YHfAg4 (Cmmm, No. 65) / DFT-PBEsol (remark: without LO-TO splitting) / top zone-centre optical mode: 184 cm⁻¹